DFT results

Ti2NbTa2C5 in R-3m by r²SCAN → unit-cell edge length a 3.126 Å, unit-cell edge length c 38.21 Å
ordered Ga0.75Al0.25As0.5Sb0.5 in #6, In_Ga (site 3 of 3), 1 of 12 replaced by r²SCAN → unit-cell edge length a 7.264 Å, lattice constant b 4.196 Å, unit-cell edge length c 7.281 Å, average distance from the dopant site to its 4 nearest neighbors 2.703 Å, volumetric strain based on volume per atom 1.412 %
CsScUSe5 in #63 by GGA-PBEsol → unit-cell edge length a 3.930 Å, lattice constant b 21.18 Å, unit-cell edge length c 10.63 Å
Pb12Sn4Se4AsTe11 in #160 by r²SCAN → unit-cell edge length a 8.962 Å, unit-cell edge length c 44.65 Å
WTi7Si5Ge3 in #6 by GGA-PBEsol → unit-cell edge length a 7.522 Å, lattice constant b 3.542 Å, unit-cell edge length c 8.845 Å
BaCu2Al3 in #191, Pd_Cu, 1 of 12 replaced by r²SCAN → unit-cell edge length a 5.656 Å, unit-cell edge length c 4.170 Å, average distance from the dopant site to its 6 nearest neighbors 2.659 Å, volumetric strain based on volume per atom 0.415 %
VCrPt2 in P4/mmm by GGA-PBEsol (remark: doubtful) → unit-cell edge length a 2.666 Å, unit-cell edge length c 3.831 Å, calculated density 15.03 g/cc, mean nearest-neighbor separation 2.666 Å, mean interatomic distance between vanadium and its 12 nearest neighbouring atoms 2.680 Å, mean interatomic distance between chromium and its 12 nearest neighbouring atoms 2.680 Å
V2IrCoGe2 in #6, Pd_Ir (site 3 of 4), 1 of 8 replaced by r²SCAN → unit-cell edge length a 6.929 Å, lattice constant b 3.975 Å, unit-cell edge length c 13.23 Å, average distance from the dopant site to its 8 nearest neighbors 2.510 Å, volumetric strain based on volume per atom -0.006 %
Mg4AuZn3 in #166 by r²SCAN → unit-cell edge length a 4.615 Å, unit-cell edge length c 22.56 Å, calculated density 5.870 g/cc, mean nearest-neighbor separation 2.801 Å, shortest interatomic distance 2.788 Å
Mg6CuZn in #139 by r²SCAN → unit-cell edge length a 4.506 Å, unit-cell edge length c 15.25 Å, calculated density 2.947 g/cc, mean nearest-neighbor separation 2.860 Å, shortest interatomic distance 2.761 Å
wurtzite ZnTe by HSE → unit-cell edge length a 4.334 Å, unit-cell edge length c 7.128 Å, calculated density 5.527 g/cc, mean nearest-neighbor separation 2.659 Å, mean interatomic distance between tellurium and its 4 nearest neighbouring atoms 2.661 Å; vs lab value: a = 4.31, c = 7.09 Å (hexagonal high-temperature form, high-temperature form, above 430 C); ZnTe (zincblende, F-43m): density 5.636 g/cm³
Hf3TiSe4Te4 in P3m1, P substituting for Se (site 3 of 4), 1 in 12 by r²SCAN+D3(BJ) → unit-cell edge length a 3.792 Å, unit-cell edge length c 25.88 Å, average distance from the dopant site to its 3 nearest neighbors 2.503 Å, volumetric strain based on volume per atom -0.738 %
YRu2Zn2C in #123, P_C, 1 of 4 replaced by r²SCAN → unit-cell edge length a 4.149 Å, unit-cell edge length c 5.431 Å, average distance from the dopant site to its 4 nearest neighbors 2.227 Å, volumetric strain based on volume per atom 4.174 %
HfGe2Si3N8 in #166, In_Si, 1 of 6 replaced by r²SCAN → unit-cell edge length a 5.842 Å, unit-cell edge length c 14.40 Å, average distance from the dopant site to its 6 nearest neighbors 2.150 Å, volumetric strain based on volume per atom 4.497 %
SrAg3Ga2 in #191 by r²SCAN → unit-cell edge length a 5.803 Å, unit-cell edge length c 4.291 Å
VSi2 in #139 by r²SCAN → unit-cell edge length a 3.120 Å, unit-cell edge length c 7.739 Å